DFT results

## wurtzite-stannite ZnAg₂GeS₄, antimony atom occupying a zinc lattice site, 1 out of 4
r2SCAN+SOC results
remark: doubtful: it includes the strain energy of another functional's geometry
substitution energy: 2.88 eV

## SbP (space group R3m), sheet, 1 layer
HSE06+BSE results
binding energy of the lowest direct exciton: 0.648 eV
energy of the lowest bright exciton: 2.051 eV

## Sn₄ZnRu (space group I4/mcm, #140), neutral zinc on the ruthenium site, 24-site supercell
hybrid DFT (HSE06) results
density of states within about 0.4 eV of the Fermi level: 0.355 states/eV per atom

## In₄TeS₃ (space group Fmm2, #42)
PET-MAD-S 1.6 (machine-learned potential) results
highest zone-centre vibration of the computed cell: 319.4 cm⁻¹

## PtIrSi(110) (space group F4̄3m, #216), 9.9 Å thick film
DFT (r2SCAN) results
work function: 5.10 eV

## SnGe2Si4C3 (space group Cm)
PET-MAD-S 1.6 (machine-learned potential) results
bulk modulus: 124 GPa

## ZnCd₅Mg₂S₈ (space group Cm, #8), neutral interstitial hydrogen, vs. pure elements, 32 atoms/cell
DFT (r2SCAN) results
defect formation energy: 2.35 eV

## Ni₄Hf₈As₃P (space group Cm, #8)
MACE-MPA-0 (machine-learned potential) results
transverse speed of sound in a polycrystal: 2.425 km/s
elastic Debye temperature: 314.2 K

## Al₄InPt₃Ca₂ (space group P4̄m2, #115)
DFT (r2SCAN) results
density of states within about 0.4 eV of the Fermi level: 0.436 states/eV per atom

## Cr₂TiTe₅S (space group Cm, #8)
hybrid DFT (HSE06) results
largest spin moment on one atom: 3.296 μB

## SnGe₁₄Si (space group R3m, #160), neutral interstitial copper, vs. pure elements, 48 atoms/cell
r2SCAN+rVV10 results
remark: doubtful: it includes the strain energy of another functional's geometry
defect formation energy: 1.86 eV

## AlGa₂Ru₃(010) (space group Cmmm, #65), 19.0 Å thick film
r2SCAN+SOC results
computed band gap: 0.00 eV